Computed values

When a neutral vacancy on the Ca sublattice (VCa) in Ca$_2$ZnSn (space group P4/mmm) (pure-element reservoirs, 32-atom supercell) is calculated with SevenNet-l3i5 (machine-learned potential), the E$_{form}$ is 1.6 eV.

When ordered Ba$_{0.5}$Sr$_{0.5}$InI$_3$ (space group R3) is calculated with SevenNet-l3i5 (machine-learned potential), the Hill shear modulus is 1.97 GPa, the polycrystalline Young's modulus (Hill) is 5.34 GPa, the elastic stiffness coefficient c$_{11}$ is 9.62 GPa, the elastic stiffness coefficient c$_{12}$ is 6.19 GPa, the elastic stiffness coefficient c$_{13}$ is 4.74 GPa and the elastic stiffness coefficient c$_{33}$ is 6.08 GPa.

When Cd incorporated on the Ag sublattice (CdAg) in Zr$_3$Ag (space group Pm-3n) (1 in every 8 substituted) is calculated with AM05 (remark: doubtful: it includes the strain energy of another functional's geometry), the ΔE$_{sub}$ is -0.3 eV.

When a neutral vacancy on the As sublattice (VAs) in Ta$_4$InC$_2$As (space group P-6m2) (pure-element reservoirs, 32-atom supercell) is calculated with DFT-HSE06 (remark: doubtful: it includes the strain energy of another functional's geometry), the E$_{form}$ is 2.3 eV.

When Ti$_{12}$C$_3$ON$_2$ (space group Cmm2) is calculated with DFT-r2SCAN, the bulk modulus B$_0$ is 202 GPa.

When a neutral interstitial H atom (H$_\text{i}$) in Ba$_2$VPO$_7$ (space group Cm) (supercell size: 33 atoms) is calculated with TASK, the total magnetic moment per cell is 1 Bohr magnetons and the highest spin moment of any atom is 1.042 Bohr magnetons.

When Nb2Pt2S7Br (space group Cm) (close pair) is calculated with MS-PBEl (remark: doubtful: the average over energy may be far from the value at the Fermi level itself, and can even change the other way), the density of states within about 0.4 eV of the Fermi energy is 0.371 states/eV per atom.

We ran HSE03 on MnRhNiGa (space group F-43m) and found that its magnetization M is 1.3 μ_B/atom.

We ran r2SCAN+SOC on a (0001)-oriented Ta$_3$W$_4$Mo$_2$ surface (space group P-3m1) (16.5 Å thick) and found that its density of states within about 0.2 eV of the Fermi energy is 0.640 states/eV per atom.

When Cd substituting for Ga in GaAl3As2Sb2 (space group P3m1) (1 in 4) is calculated with DFT (LDA), the calculated highest occupied to lowest unoccupied eigenvalue gap is 0.000 eV.

We ran DFT-PBEsol on Hf incorporated on the W sublattice (HfW) (site 2 of 3) in NbW$_6$Mo (space group Cmmm) (1 in every 24 substituted) and found that its ΔE$_{sub}$ is 0.0 eV.

We ran DFT-HSE06 on Ti3Ge (space group Cmcm) and found that its calculated VBM–CBM gap is 0.0 eV.

We ran r2SCAN+D4 on N substituting for O in CsCOF3 (space group P21/c) (1 in 4) and found that its total magnetic moment per cell is 1 Bohr magnetons and its highest spin moment of any atom is 0.439 Bohr magnetons.

We ran HISS on Ti2Ir9Ni (space group P4/mmm) and found that its density of states within about 0.4 eV of the Fermi energy is 0.555 states/eV per atom.

When HfTiVSi$_2$Ge (space group Pmmn) is calculated with DFT-HSE06 (remark: doubtful: the cell and its end members may not have kept one structure), the mixing enthalpy with respect to Cmmm Ti$_2$VSi$_2$Ge and Cmmm Hf$_2$VSi$_2$Ge is 11.33 meV per atom.

When neutral antisite Mg on the Y sublattice (MgY) in Mg$_4$YPt$_2$ (space group P4$_2$/mnm) (pure-element reservoirs, 28-atom supercell) is calculated with rev-vdW-DF2 (remark: doubtful: it includes the strain energy of another functional's geometry), the E$_{form}$ is 1.2 eV.